DFT results

DFT-r2SCAN run on KAgPb2 [Cmcm] finished: volume = 30.4 Å³/atom
r2SCAN+rVV10 run on C10H4N4S2 [P2_1/c] finished: volume = 11.2 Å³/atom
r2SCAN+U run on NiSi(BO3)2 [R-3] finished: volume = 8.1 Å³/atom
DFT-r2SCAN run on LiGd(CO3)2 [C2/c] finished: volume = 10.5 Å³/atom
DFT-r2SCAN run on HfNb3S6 [P6322] finished: volume = 18.8 Å³/atom
DFT-r2SCAN run on Cu2F3 [C2/c] finished: volume = 11.9 Å³/atom
DFT-r2SCAN run on BaCu2(TeO3)2Cl2 [P2_1] finished: volume = 17.6 Å³/atom
r2SCAN+rVV10 run on LiPbAcS3 [P2_1/m] finished: volume = 25.5 Å³/atom